Computed values

Stillinger-Weber (force field) gives Hg4Zn3Se2Te5 in R3m (+1.6% biaxial strain in the (11-20) plane) an E(ε) − E(0) of 3.480 meV/atom and an average of the two in-plane principal stresses (tension taken as positive) of 1.159 GPa.
DFT (PBEsol) gives orthorhombic K₃AlP₂ in Ibam (biaxially strained by +2.4% in the (001) plane) an E(ε) − E(0) of 4.484 meV/atom and an average of the two in-plane principal stresses (tension taken as positive) of 1.012 GPa.
LAK gives rhombohedral ordered Ga₀.₅Al₀.₅As₀.₅Sb₀.₅ in R3m (biaxially strained by -1% in the (0001) plane) an E(ε) − E(0) of 2.080 meV/atom and an average of the two in-plane principal stresses (tension taken as positive) of -1.292 GPa.
SevenNet-l3i5 (machine-learned potential) gives rhombohedral VPbO₂ in R-3m (uniaxial strain ∥ [11-20]: +2%) an E(ε) − E(0) of 0.648 meV/atom and a uniaxial normal stress (compression negative) of 1.026 GPa.